Relaxed structures from a DFT study of P substituting for Co at the coincidence interface of Si-terminated CoSi2(111) with N-terminated wurtzite AlN(000-1)

They can include metastable forms and reference structures, such as a clean host or a free molecule. Learned potentials proposed many of the starting structures, and made any amorphous part.

A periodic cell (Al52Co35N52PSi72), relaxed in r2SCAN with the first 53 atoms held:
212
Lattice="11.2757 0 0 -5.6379 9.765 0 -1.1469 0.1713 22.6088" pbc="T T T"
Co 1.336 0.037 0.411
Co 5.09 0.062 0.425
Co 3.143 3.246 0.444
Co -0.554 3.274 0.433
Co -2.417 6.636 0.377
Co 5.113 6.554 0.401
Co 3.284 9.759 0.373
Co 6.971 3.286 0.582
Si -0.534 5.492 1.172
Si 3.195 5.456 1.185
Si 1.358 8.713 1.197
Si 5.07 2.213 1.343
Si 8.859 2.172 1.307
Si 6.989 5.485 1.274
Si 5.119 8.709 1.316
Si -2.42 8.757 1.317
Si 1.305 2.182 1.351
N 0.176 6.709 19.482
N 4.488 2.232 19.63
N 7.559 2.936 19.614
N -0.649 3.712 19.625
N 2.351 4.533 19.625
N 5.415 5.24 19.62
N -2.798 5.924 19.609
N 3.19 7.514 19.621
N -2.012 8.928 19.637
N 0.988 9.7 19.614
N 9.715 0.719 19.677
N 1.488 1.466 19.693
N -5.023 8.213 19.681
Al 6.229 1.706 20.177
Al 4.09 4 20.186
Al 7.144 4.7 20.184
Al -1.04 5.482 20.207
Al 1.856 6.281 20.202
Al -0.272 8.388 20.196
Al 3.259 0.918 20.273
Al -1.973 2.517 20.271
Al 1.117 3.248 20.291
Al 4.889 6.96 20.266
Al -3.301 7.631 20.295
Al 2.716 9.279 20.291
Al 0.179 0.21 20.4
Si 0.177 4.501 22.486
Si -5.459 7.832 22.547
Si 2.111 7.807 22.468
Si -1.71 7.852 22.473
Si -1.66 1.294 22.553
Si 2.057 1.276 22.568
Si 5.848 1.311 22.583
Si 3.943 4.515 22.59
Si -3.594 4.557 22.588
Co 0.189 6.721 22.59
Si 8.878 0.036 2.739
Si -2.419 6.59 2.746
Si 1.353 6.573 2.706
Si 5.104 6.572 2.749
Si 1.348 0.045 2.783
Si 5.095 0.058 2.768
Si -0.525 3.274 2.772
Si 3.208 3.272 2.794
Si 6.971 3.284 2.842
Co -0.503 5.491 3.42
Co 3.201 5.478 3.439
Co 6.971 5.492 3.521
Co 1.346 8.734 3.464
Co 1.339 2.184 3.636
Co 5.085 2.19 3.643
Co 8.876 2.175 3.566
Co 5.104 8.748 3.569
Co -2.41 8.75 3.59
Si -2.392 4.398 4.146
Si 1.342 4.384 4.285
Si 5.075 4.41 4.28
Si -0.528 7.646 4.279
Si 3.223 7.639 4.267
Si -4.303 7.663 4.317
Si -0.535 1.122 4.419
Si 6.998 1.114 4.358
Si 3.201 1.12 4.455
Si -0.5 5.514 5.71
Si 3.194 5.49 5.723
Si 1.399 8.725 5.741
Si 8.887 2.177 5.824
Si 6.946 5.542 5.773
Si 1.354 2.152 5.935
Si 5.09 2.225 5.887
Si -2.437 8.745 5.869
Si 5.102 8.789 5.851
Co -2.41 4.436 6.376
Co 1.364 4.412 6.604
Co 5.052 4.429 6.628
Co -0.479 7.644 6.607
Co 3.196 7.65 6.559
Co -4.326 7.707 6.649
Co -0.554 1.148 6.892
Co 7.068 1.123 6.859
Co 3.195 1.086 6.983
Si -0.569 3.407 7.1
Si 7.025 3.387 7.071
Si 5.06 6.592 7.142
Si -0.435 9.766 7.08
Si -2.429 6.534 7.168
Si 3.18 3.319 7.288
Si 1.334 6.541 7.301
Si 3.265 9.673 7.453
Si -4.388 9.74 7.709
Si -2.391 4.309 8.688
Si 5.21 3.772 8.794
Si 3.165 7.324 8.769
Si -0.91 7.796 8.832
Si 1.415 4.406 8.886
Si -4.59 7.378 8.874
P 4.196 0.452 9.016
Si 7.279 0.669 9.125
Si -0.716 0.905 9.157
Co 7.195 2.884 9.222
Co -0.484 3.239 9.303
Co 4.956 5.916 9.281
Co 3.432 2.469 9.426
Co -2.552 6.426 9.416
Si 7 4.991 10.196
Co 1.891 6.149 10.239
Co 2.901 8.985 10.229
Si 5.596 1.866 10.311
Si 9.023 2.313 10.312
Si -0.697 5.373 10.281
Co -4.929 9.465 10.297
Si 1.238 2.473 10.41
Si 3.575 4.458 10.433
Si 0.733 8.183 10.389
Si 2.712 0.652 10.645
Si 4.877 7.708 10.56
Si -3.195 8.04 10.665
N 6.043 1.727 12.092
N 9.184 2.404 12.111
N 7.053 4.776 12.061
N -1.032 5.384 12.113
N -0.126 8.433 12.075
N 1.09 3.049 12.168
N 3.991 4.063 12.188
N 0.195 0.171 12.33
N 1.935 6.183 12.304
N 4.941 7.094 12.265
N 2.765 9.234 12.267
N 3.183 0.892 12.353
N -3.226 7.713 12.403
Al 7.436 2.976 12.634
Al 9.726 0.646 12.745
Al -0.682 3.603 12.661
Al 5.331 5.302 12.721
Al -2.808 5.909 12.684
Al 1.064 9.761 12.73
Al 4.384 2.277 12.789
Al 2.262 4.455 12.816
Al 0.232 6.676 12.755
Al 3.158 7.497 12.804
Al -1.85 8.939 12.836
Al 1.435 1.365 12.944
Al -5 8.259 12.9
N 7.511 2.957 14.561
N -0.688 3.664 14.581
N 5.365 5.226 14.63
N -2.847 5.915 14.602
N 1.022 9.749 14.634
N 9.72 0.711 14.666
N 4.478 2.234 14.67
N 2.31 4.43 14.695
N 0.157 6.711 14.65
N 3.207 7.474 14.703
N -1.948 8.958 14.704
N 1.475 1.435 14.784
N -5.011 8.204 14.765
Al 6.224 1.724 15.233
Al -2.014 2.45 15.21
Al 7.104 4.705 15.211
Al -1.124 5.419 15.198
Al 1.909 6.212 15.227
Al 2.77 9.239 15.236
Al 0.154 0.19 15.319
Al 3.22 0.943 15.301
Al 1.023 3.189 15.295
Al 4.062 3.982 15.264
Al 4.938 6.971 15.281
Al -3.265 7.68 15.25
Al -0.232 8.467 15.261
N 6.235 1.715 17.133
N -1.995 2.46 17.12
N 7.117 4.703 17.116
N -1.12 5.43 17.085
N 1.919 6.221 17.11
N -3.285 7.69 17.15
N -0.257 8.47 17.129
N 2.767 9.243 17.14
N 0.168 0.201 17.205
N 3.211 0.944 17.185
N 1.045 3.205 17.176
N 4.078 3.976 17.156
N 4.943 6.971 17.171
Al 0.175 6.702 17.635
Al 4.498 2.216 17.738
Al 7.553 2.951 17.717
Al -0.687 3.701 17.733
Al 2.336 4.486 17.731
Al 5.391 5.227 17.73
Al -2.835 5.942 17.713
Al 3.2 7.489 17.721
Al -1.995 8.944 17.742
Al 1.031 9.716 17.723
Al 9.711 0.71 17.771
Al 1.471 1.45 17.788
Al -5.021 8.212 17.773

A periodic cell (Al52Co35N52PSi72), relaxed in r2SCAN with the first 53 atoms held:
212
Lattice="11.2757 0 0 -5.6379 9.765 0 -1.1469 0.1713 22.6088" pbc="T T T"
Co 1.336 0.037 0.411
Co 5.09 0.062 0.425
Co 3.143 3.246 0.444
Co -0.554 3.274 0.433
Co -2.417 6.636 0.377
Co 5.113 6.554 0.401
Co 3.284 9.759 0.373
Co 6.971 3.286 0.582
Si -0.534 5.492 1.172
Si 3.195 5.456 1.185
Si 1.358 8.713 1.197
Si 5.07 2.213 1.343
Si 8.859 2.172 1.307
Si 6.989 5.485 1.274
Si 5.119 8.709 1.316
Si -2.42 8.757 1.317
Si 1.305 2.182 1.351
N 0.176 6.709 19.482
N 4.488 2.232 19.63
N 7.559 2.936 19.614
N -0.649 3.712 19.625
N 2.351 4.533 19.625
N 5.415 5.24 19.62
N -2.798 5.924 19.609
N 3.19 7.514 19.621
N -2.012 8.928 19.637
N 0.988 9.7 19.614
N 9.715 0.719 19.677
N 1.488 1.466 19.693
N -5.023 8.213 19.681
Al 6.229 1.706 20.177
Al 4.09 4 20.186
Al 7.144 4.7 20.184
Al -1.04 5.482 20.207
Al 1.856 6.281 20.202
Al -0.272 8.388 20.196
Al 3.259 0.918 20.273
Al -1.973 2.517 20.271
Al 1.117 3.248 20.291
Al 4.889 6.96 20.266
Al -3.301 7.631 20.295
Al 2.716 9.279 20.291
Al 0.179 0.21 20.4
Si 0.177 4.501 22.486
Si -5.459 7.832 22.547
Si 2.111 7.807 22.468
Si -1.71 7.852 22.473
Si -1.66 1.294 22.553
Si 2.057 1.276 22.568
Si 5.848 1.311 22.583
Si 3.943 4.515 22.59
Si -3.594 4.557 22.588
Co 0.189 6.721 22.59
Si -2.421 6.569 2.739
Si 1.347 6.553 2.705
Si 3.233 9.775 2.746
Si -0.532 3.249 2.773
Si 3.198 3.247 2.799
Si 6.97 3.251 2.841
Si 5.097 6.561 2.756
Si -4.303 9.782 2.794
Si -0.548 9.78 2.777
Co -0.511 5.468 3.413
Co 3.193 5.472 3.435
Co 6.974 5.476 3.503
Co 1.352 8.69 3.495
Co 5.078 2.145 3.602
Co 8.873 2.146 3.564
Co 1.326 2.153 3.631
Co -2.431 8.707 3.597
Co 5.084 8.717 3.6
Si -2.402 4.374 4.142
Si 5.07 4.375 4.205
Si 1.338 4.362 4.267
Si -0.536 7.617 4.297
Si -0.545 1.084 4.434
Si 6.986 1.07 4.365
Si -4.322 7.628 4.353
Si 3.217 7.606 4.362
Si 3.2 1.077 4.454
Si 3.198 5.433 5.731
Si -0.514 5.451 5.698
Si 8.878 2.121 5.821
Si 6.938 5.476 5.755
Si 1.36 8.66 5.819
Si 1.33 2.108 5.917
Si 5.094 2.081 5.86
Si -2.451 8.677 5.89
Si 5.062 8.735 5.907
Co -2.422 4.372 6.371
Co 5.066 4.315 6.461
Co 1.351 4.373 6.563
Co -0.507 7.557 6.609
Co 3.203 7.547 6.735
Co -4.386 7.615 6.711
Co 7.055 1.049 6.769
Co 3.201 1.026 6.857
Co -0.586 1.098 6.926
Si 7.006 3.296 7.045
Si -0.562 3.357 7.107
Si 3.185 3.245 7.204
Si -2.443 6.472 7.161
Si 5.056 6.403 7.256
Si -0.509 9.713 7.291
Si 1.295 6.441 7.43
Si 3.204 9.65 7.56
Si -4.325 9.781 7.635
Si 5.165 3.731 8.622
Si -2.419 4.193 8.648
Si 1.395 4.23 8.828
Si -0.693 7.338 8.872
Si 2.983 7.448 8.939
Si -4.365 7.647 8.905
Si 6.921 0.621 9.021
Si -0.742 0.822 9.201
Co 7.102 2.883 9.254
Co -0.554 3.113 9.297
Co 3.369 2.677 9.406
Co -2.615 6.297 9.394
Co -0.909 9.576 9.485
P 5.108 5.92 9.623
Co 1.489 6.2 10.082
Co 2.935 9.276 10.181
Co -4.722 9.543 10.208
Si 5.431 1.859 10.34
Si 8.921 2.162 10.335
Si 7.133 4.892 10.282
Si -0.768 5.25 10.287
Si 1.199 2.369 10.394
Si 3.404 4.598 10.412
Si 4.9 8.033 10.543
Si -2.776 8.197 10.503
Si 0.682 8.424 10.508
Si 3.026 0.81 10.576
N 6.043 1.81 12.133
N 9.17 2.417 12.13
N 1.082 3.07 12.146
N 3.958 4.185 12.148
N 7.064 4.826 12.109
N -1.037 5.394 12.121
N 1.904 6.232 12.228
N 4.96 7.217 12.201
N -0.06 8.49 12.215
N 0.241 0.216 12.285
N -3.09 7.816 12.269
N 2.772 9.297 12.256
N 3.22 0.981 12.373
Al 9.761 0.68 12.748
Al 7.441 3.017 12.668
Al -0.692 3.609 12.66
Al 5.323 5.394 12.698
Al -2.782 5.994 12.656
Al 4.393 2.376 12.81
Al 2.223 4.505 12.805
Al 0.225 6.703 12.764
Al 3.146 7.543 12.763
Al -4.895 8.312 12.832
Al 1.092 9.86 12.795
Al 1.478 1.404 12.924
Al -1.802 9.041 12.867
N 7.524 3.001 14.586
N -0.685 3.692 14.582
N 5.367 5.28 14.605
N -2.84 5.977 14.581
N 9.745 0.733 14.665
N 4.487 2.299 14.689
N 2.307 4.473 14.68
N 0.164 6.735 14.661
N 3.211 7.506 14.669
N -4.971 8.237 14.71
N -1.933 9.01 14.723
N 1.046 9.803 14.679
N 1.488 1.472 14.773
Al -2.003 2.474 15.215
Al 7.112 4.756 15.197
Al -1.123 5.448 15.193
Al 1.914 6.248 15.229
Al 2.79 9.269 15.244
Al 0.182 0.217 15.304
Al 3.23 0.994 15.306
Al 6.231 1.777 15.256
Al 1.026 3.22 15.289
Al 4.063 4.04 15.265
Al 4.955 7.022 15.253
Al -3.243 7.724 15.259
Al -0.215 8.501 15.264
N 6.238 1.74 17.148
N -1.989 2.474 17.123
N 7.12 4.73 17.108
N -1.121 5.448 17.081
N 1.927 6.244 17.11
N 4.952 7 17.15
N -0.25 8.488 17.133
N 2.779 9.258 17.143
N 0.179 0.216 17.194
N 3.217 0.97 17.189
N 1.05 3.227 17.172
N 4.081 4.008 17.155
N -3.279 7.713 17.151
Al 0.178 6.719 17.634
Al 4.502 2.242 17.741
Al 7.559 2.974 17.717
Al -0.684 3.718 17.732
Al 2.338 4.507 17.733
Al 5.397 5.254 17.727
Al -2.831 5.962 17.714
Al 3.209 7.506 17.723
Al -1.988 8.967 17.742
Al 1.038 9.734 17.724
Al 9.721 0.724 17.771
Al 1.477 1.469 17.787
Al -5.014 8.232 17.775

A periodic cell (Al52Co35N52PSi72), relaxed in r2SCAN with the first 53 atoms held:
212
Lattice="11.2757 0 0 -5.6379 9.765 0 -1.1469 0.1713 22.6088" pbc="T T T"
Co 1.336 0.037 0.411
Co 5.09 0.062 0.425
Co 3.143 3.246 0.444
Co -0.554 3.274 0.433
Co -2.417 6.636 0.377
Co 5.113 6.554 0.401
Co 3.284 9.759 0.373
Co 6.971 3.286 0.582
Si -0.534 5.492 1.172
Si 3.195 5.456 1.185
Si 1.358 8.713 1.197
Si 5.07 2.213 1.343
Si 8.859 2.172 1.307
Si 6.989 5.485 1.274
Si 5.119 8.709 1.316
Si -2.42 8.757 1.317
Si 1.305 2.182 1.351
N 0.176 6.709 19.482
N 4.488 2.232 19.63
N 7.559 2.936 19.614
N -0.649 3.712 19.625
N 2.351 4.533 19.625
N 5.415 5.24 19.62
N -2.798 5.924 19.609
N 3.19 7.514 19.621
N -2.012 8.928 19.637
N 0.988 9.7 19.614
N 9.715 0.719 19.677
N 1.488 1.466 19.693
N -5.023 8.213 19.681
Al 6.229 1.706 20.177
Al 4.09 4 20.186
Al 7.144 4.7 20.184
Al -1.04 5.482 20.207
Al 1.856 6.281 20.202
Al -0.272 8.388 20.196
Al 3.259 0.918 20.273
Al -1.973 2.517 20.271
Al 1.117 3.248 20.291
Al 4.889 6.96 20.266
Al -3.301 7.631 20.295
Al 2.716 9.279 20.291
Al 0.179 0.21 20.4
Si 0.177 4.501 22.486
Si -5.459 7.832 22.547
Si 2.111 7.807 22.468
Si -1.71 7.852 22.473
Si -1.66 1.294 22.553
Si 2.057 1.276 22.568
Si 5.848 1.311 22.583
Si 3.943 4.515 22.59
Si -3.594 4.557 22.588
Co 0.189 6.721 22.59
Si -2.422 6.546 2.74
Si 1.349 6.518 2.71
Si 5.098 6.53 2.745
Si -0.538 3.226 2.779
Si 3.198 3.229 2.799
Si 6.964 3.24 2.849
Si -4.302 9.765 2.795
Si -0.548 9.77 2.774
Si 3.236 9.753 2.756
Co -0.518 5.432 3.42
Co 3.204 5.436 3.456
Co 6.971 5.463 3.514
Co 1.344 8.66 3.455
Co 1.328 2.139 3.626
Co 5.068 2.135 3.609
Co 8.864 2.13 3.562
Co -2.425 8.689 3.584
Co 5.097 8.673 3.591
Si -2.41 4.343 4.176
Si 5.085 4.345 4.241
Si 6.977 1.037 4.343
Si 1.34 4.334 4.287
Si -0.531 7.581 4.276
Si 3.211 7.581 4.332
Si -0.548 1.049 4.404
Si 3.193 1.055 4.45
Si -4.304 7.604 4.36
Si -0.518 5.361 5.71
Si 8.862 2.034 5.836
Si 3.216 5.39 5.761
Si 6.962 5.428 5.763
Si 1.358 8.6 5.767
Si 5.081 2.046 5.866
Si 1.326 2.069 5.918
Si -2.423 8.644 5.862
Si 5.09 8.648 5.893
Co -2.442 4.259 6.429
Co 5.127 4.274 6.529
Co 1.353 4.332 6.6
Co -0.479 7.481 6.57
Co 7.001 0.958 6.692
Co 3.183 7.53 6.663
Co -4.297 7.582 6.747
Co -0.583 1.002 6.798
Co 3.182 0.982 6.86
Si 7.006 3.158 7.142
Si -2.39 6.42 7.097
Si -0.548 3.247 7.162
Si 3.19 3.196 7.226
Si 5.058 6.439 7.219
Si -0.544 9.637 7.24
Si 1.334 6.431 7.479
Si 3.196 9.61 7.548
Si -4.346 9.738 7.666
Si -2.302 4.379 8.632
Si 5.038 4.006 8.711
Si -0.652 7.396 8.828
Si 6.848 0.55 8.915
Si 1.422 4.243 8.883
Si 3.18 7.331 8.945
Si -4.566 7.589 8.998
Si -0.693 0.922 9.052
Co -2.603 6.417 9.334
Co 3.409 2.697 9.43
Co -0.594 3.236 9.397
Co 5.076 6.065 9.432
Co -0.956 9.606 9.449
P 7.177 3.02 9.562
Co 1.44 6.274 10.086
Co 2.945 9.404 10.121
Si 5.372 1.824 10.321
Si 6.996 5.228 10.274
Si -0.771 5.376 10.324
Co -4.801 9.658 10.269
Si 9.057 2.101 10.428
Si 1.186 2.416 10.423
Si 3.476 4.745 10.373
Si 4.885 8.009 10.534
Si -2.874 8.261 10.489
Si 0.672 8.451 10.505
Si 2.968 0.838 10.573
N 6.058 1.857 12.086
N 3.956 4.224 12.135
N 7.072 4.903 12.095
N -1.057 5.464 12.143
N 9.183 2.449 12.185
N 1.084 3.118 12.163
N 1.897 6.276 12.22
N 4.938 7.263 12.212
N -0.07 8.543 12.208
N 2.77 9.339 12.242
N 0.231 0.272 12.318
N -3.117 7.864 12.264
N 3.216 1.022 12.372
Al 7.442 3.084 12.669
Al -0.683 3.668 12.665
Al 5.311 5.44 12.669
Al -2.791 6.053 12.687
Al 6.733 0.137 12.787
Al 9.758 0.698 12.791
Al 4.391 2.425 12.785
Al 2.234 4.546 12.787
Al 0.226 6.756 12.77
Al 3.136 7.586 12.763
Al -4.918 8.358 12.835
Al 1.478 1.451 12.938
Al -1.816 9.079 12.857
N 7.518 3.039 14.581
N -0.687 3.729 14.587
N 5.363 5.312 14.594
N -2.844 6.014 14.597
N 9.737 0.759 14.69
N 4.492 2.328 14.669
N 2.307 4.506 14.672
N 0.164 6.77 14.664
N 3.202 7.539 14.671
N -4.977 8.268 14.716
N -1.937 9.039 14.717
N 1.044 9.837 14.672
N 1.488 1.505 14.786
Al -2.006 2.509 15.216
Al 7.102 4.792 15.199
Al -1.124 5.482 15.198
Al 1.913 6.275 15.229
Al 4.949 7.049 15.249
Al 0.182 0.246 15.312
Al 3.233 1.024 15.3
Al 6.228 1.809 15.253
Al 1.028 3.254 15.289
Al 4.063 4.069 15.253
Al -3.25 7.759 15.264
Al -0.22 8.533 15.262
Al 2.782 9.295 15.255
N 6.237 1.758 17.145
N -1.992 2.494 17.124
N 4.081 4.022 17.148
N 7.117 4.748 17.109
N -1.122 5.466 17.084
N 1.926 6.26 17.11
N 4.949 7.015 17.148
N -0.252 8.507 17.131
N 2.774 9.274 17.149
N 0.178 0.234 17.2
N 3.219 0.988 17.185
N 1.05 3.246 17.172
N -3.281 7.732 17.155
Al 0.178 6.735 17.634
Al 4.501 2.257 17.739
Al 7.557 2.99 17.718
Al -0.684 3.734 17.732
Al 2.338 4.521 17.732
Al 5.393 5.268 17.726
Al -2.833 5.978 17.714
Al 3.207 7.52 17.724
Al -1.989 8.984 17.742
Al 1.035 9.75 17.725
Al 9.719 0.741 17.77
Al 1.477 1.486 17.785
Al -5.017 8.247 17.776

A periodic cell (Al52Co35N52PSi72), relaxed in r2SCAN with the first 53 atoms held:
212
Lattice="11.2757 0 0 -5.6379 9.765 0 -1.1469 0.1713 22.6088" pbc="T T T"
Co 1.336 0.037 0.411
Co 5.09 0.062 0.425
Co 3.143 3.246 0.444
Co -0.554 3.274 0.433
Co -2.417 6.636 0.377
Co 5.113 6.554 0.401
Co 3.284 9.759 0.373
Co 6.971 3.286 0.582
Si -0.534 5.492 1.172
Si 3.195 5.456 1.185
Si 1.358 8.713 1.197
Si 5.07 2.213 1.343
Si 8.859 2.172 1.307
Si 6.989 5.485 1.274
Si 5.119 8.709 1.316
Si -2.42 8.757 1.317
Si 1.305 2.182 1.351
N 0.176 6.709 19.482
N 4.488 2.232 19.63
N 7.559 2.936 19.614
N -0.649 3.712 19.625
N 2.351 4.533 19.625
N 5.415 5.24 19.62
N -2.798 5.924 19.609
N 3.19 7.514 19.621
N -2.012 8.928 19.637
N 0.988 9.7 19.614
N 9.715 0.719 19.677
N 1.488 1.466 19.693
N -5.023 8.213 19.681
Al 6.229 1.706 20.177
Al 4.09 4 20.186
Al 7.144 4.7 20.184
Al -1.04 5.482 20.207
Al 1.856 6.281 20.202
Al -0.272 8.388 20.196
Al 3.259 0.918 20.273
Al -1.973 2.517 20.271
Al 1.117 3.248 20.291
Al 4.889 6.96 20.266
Al -3.301 7.631 20.295
Al 2.716 9.279 20.291
Al 0.179 0.21 20.4
Si 0.177 4.501 22.486
Si -5.459 7.832 22.547
Si 2.111 7.807 22.468
Si -1.71 7.852 22.473
Si -1.66 1.294 22.553
Si 2.057 1.276 22.568
Si 5.848 1.311 22.583
Si 3.943 4.515 22.59
Si -3.594 4.557 22.588
Co 0.189 6.721 22.59
Si 8.871 0.022 2.74
Si -2.422 6.563 2.741
Si 1.354 6.552 2.704
Si 1.327 0.037 2.789
Si 5.091 0.043 2.77
Si -0.531 3.254 2.77
Si 3.212 3.26 2.796
Si 6.967 3.266 2.842
Si 5.086 6.543 2.754
Co -0.497 5.456 3.424
Co 3.183 5.456 3.482
Co 6.967 5.473 3.514
Co 1.353 8.709 3.466
Co 1.343 2.192 3.627
Co 5.088 2.168 3.634
Co 8.866 2.16 3.56
Co -2.434 8.732 3.552
Co 5.074 8.706 3.57
Si -2.4 4.376 4.157
Si -0.542 7.629 4.197
Si 5.075 4.38 4.285
Si -4.312 7.641 4.306
Si 3.197 7.618 4.334
Si -0.534 1.094 4.374
Si 3.202 1.102 4.446
Si 6.992 1.084 4.365
Si 1.334 4.359 4.351
Si -0.51 5.467 5.717
Si 8.885 2.11 5.817
Si 3.169 5.444 5.782
Si 6.941 5.495 5.76
Si -2.479 8.745 5.828
Si 1.335 8.713 5.78
Si 5.103 2.133 5.891
Si 1.365 2.16 5.908
Si 5.042 8.723 5.851
Co -2.417 4.378 6.394
Co -0.574 7.639 6.429
Co 5.064 4.4 6.602
Co -4.352 7.684 6.631
Co -0.519 1.083 6.732
Co 3.125 7.591 6.685
Co 7.078 1.054 6.82
Co 1.34 4.416 6.807
Co 3.188 1.048 6.877
Si -0.599 3.301 7.095
Si 7.029 3.302 7.072
Si -2.46 6.518 7.093
Si 5.051 6.559 7.151
Si 3.235 3.23 7.285
Si 1.199 6.598 7.336
Si -0.513 9.745 7.271
Si -4.323 9.735 7.632
Si 3.326 9.674 7.55
Si 5.287 3.706 8.743
Si -2.385 4.179 8.705
Si -0.807 7.505 8.663
Si -4.535 7.331 8.859
Si -0.54 1.03 8.997
Si 1.757 4.14 9.042
Si 3.202 7.355 8.957
Si 7.09 0.513 9.072
Co 7.217 2.764 9.224
Co -0.377 3.352 9.298
Co 5.008 5.875 9.279
Co -2.57 6.321 9.336
Co 3.545 2.378 9.384
Co -1.066 9.649 9.438
Co 3.478 9.488 9.963
Si 7.019 4.923 10.162
Si 5.562 1.796 10.341
Si 9.098 2.198 10.295
Si -0.764 5.374 10.3
P 1.357 6.552 10.339
Co -4.933 9.543 10.342
Si 1.198 2.327 10.427
Si 3.724 4.361 10.382
Si 4.97 7.714 10.514
Si -3.002 8.155 10.489
Si 2.881 0.709 10.62
Si 0.344 8.548 10.57
N 7.074 4.801 12.039
N 6.073 1.77 12.134
N 9.227 2.436 12.106
N -1.026 5.425 12.142
N 1.094 3.057 12.161
N 3.998 4.088 12.17
N 1.903 6.258 12.153
N 4.952 7.129 12.227
N 2.778 9.289 12.206
N -3.15 7.776 12.271
N -0.142 8.505 12.299
N 0.228 0.202 12.353
N 3.185 0.938 12.391
Al 7.473 3.007 12.615
Al -2.804 5.966 12.648
Al 9.749 0.675 12.732
Al -0.671 3.628 12.661
Al 2.26 4.476 12.746
Al 5.349 5.33 12.685
Al 4.406 2.298 12.811
Al 0.2 6.72 12.827
Al 3.182 7.573 12.76
Al -4.942 8.282 12.842
Al 1.117 9.84 12.808
Al -1.882 9.005 12.899
Al 1.462 1.394 12.962
N 7.532 2.986 14.557
N -0.68 3.693 14.583
N 2.312 4.48 14.636
N 5.374 5.25 14.601
N -2.844 5.96 14.578
N 9.735 0.728 14.664
N 4.488 2.264 14.69
N 0.177 6.726 14.686
N 3.207 7.493 14.66
N -4.988 8.218 14.724
N -1.957 8.984 14.75
N 1.051 9.785 14.686
N 1.485 1.469 14.802
Al 6.24 1.766 15.25
Al -2.001 2.468 15.208
Al 4.066 4.016 15.247
Al 7.114 4.732 15.193
Al -1.13 5.437 15.201
Al 1.927 6.235 15.243
Al 2.794 9.261 15.248
Al 0.171 0.206 15.303
Al 3.223 0.976 15.322
Al 1.031 3.225 15.284
Al 4.952 6.994 15.251
Al -3.265 7.701 15.272
Al -0.223 8.499 15.273
N 6.242 1.735 17.144
N -1.988 2.471 17.12
N 4.078 3.997 17.143
N 7.12 4.719 17.105
N -1.123 5.445 17.084
N 1.93 6.235 17.114
N 4.947 6.987 17.148
N -0.252 8.483 17.137
N 2.78 9.249 17.145
N 0.176 0.21 17.196
N 3.217 0.962 17.199
N 1.053 3.229 17.168
N -3.286 7.702 17.16
Al 0.178 6.714 17.636
Al 4.503 2.234 17.739
Al 7.561 2.967 17.719
Al -0.682 3.714 17.732
Al 2.342 4.499 17.737
Al 5.395 5.242 17.724
Al -2.835 5.953 17.718
Al 3.211 7.5 17.728
Al -1.992 8.958 17.745
Al 1.039 9.729 17.724
Al 9.721 0.721 17.771
Al 1.474 1.466 17.785
Al -5.02 8.225 17.776
